Cu$_2$V$_2$O$_7$ (space group P2$_1$/c), gap: HSE06, wavelength: 193, period: 100, width: 29, height: 150; r²SCAN+U with the gap of HSE06, with independent particles; refractive index n of the film at 193 nm 2.25; Im(ñ) of the film at 193 nm 1.18
ZnAs2Br2 (space group R-3m), gap: G0W0, wavelength: 193, period: 100, width: 30, height: 150; r²SCAN with the gap of G₀W₀@r²SCAN, with independent particles; refractive index n of the film at 193 nm 2.48; Im(ñ) of the film at 193 nm 1.43
Mg$_3$GaN$_3$ (space group P2/m), gap: HSE06, wavelength: 193, period: 100, width: 30, height: 150; r²SCAN with the gap of HSE06, with independent particles; refractive index n of the film at 193 nm 2.42; Im(ñ) of the film at 193 nm 1.15
CsCaInS$_3$ (space group Cmcm), gap: HSE06, wavelength: 193, period: 100, width: 30, height: 150; r²SCAN with the gap of HSE06, with independent particles; refractive index n of the film at 193 nm 2.42; Im(ñ) of the film at 193 nm 1.38
GeSeS (space group I$\bar{4}$2d), gap: HSE06, wavelength: 193, period: 100, width: 30, height: 150; PBEsol with the gap of HSE06, with independent particles; refractive index n of the film at 193 nm 1.96; Im(ñ) of the film at 193 nm 1.04
Pd$_2$OCl$_2$ (space group I4$_1$/amd), gap: G0W0, wavelength: 193, period: 100, width: 30, height: 150; r²SCAN with the gap of G₀W₀@r²SCAN, with independent particles; refractive index n of the film at 193 nm 2.00; Im(ñ) of the film at 193 nm 1.25
CaDyTiNbO4N2 (space group Pc), gap: HSE06, wavelength: 193, period: 100, width: 30, height: 150; r²SCAN with the gap of HSE06, with independent particles; refractive index n of the film at 193 nm 2.15; Im(ñ) of the film at 193 nm 1.17
Gd$_4$Sc$_4$W$_3$MoO$_{24}$ (space group P1), gap: HSE06, wavelength: 193, period: 100, width: 30, height: 150; r²SCAN with the gap of HSE06, with independent particles; refractive index n of the film at 193 nm 2.12; Im(ñ) of the film at 193 nm 1.14
FePdSe (space group P4/nmm), gap: HSE06, wavelength: 193, period: 100, width: 30, height: 150; r²SCAN, with independent particles; refractive index n of the film at 193 nm 1.66; Im(ñ) of the film at 193 nm 1.29
CsTi$_2$SbO$_6$ (space group R3), gap: G0W0, wavelength: 193, period: 100, width: 30, height: 150; r²SCAN with the gap of G₀W₀@r²SCAN, with independent particles; refractive index n of the film at 193 nm 2.71; Im(ñ) of the film at 193 nm 0.80
MgGaTeI$_2$ (space group R3m), gap: HSE06, wavelength: 193, period: 100, width: 30, height: 150; r²SCAN+rVV10 with the gap of HSE06, with independent particles; refractive index n of the film at 193 nm 2.45; Im(ñ) of the film at 193 nm 1.75
Sc2Hf2C2NCl2 (space group P-3m1), gap: HSE06, wavelength: 193, period: 100, width: 30, height: 150; r²SCAN, with independent particles; refractive index n of the film at 193 nm 2.27; Im(ñ) of the film at 193 nm 1.44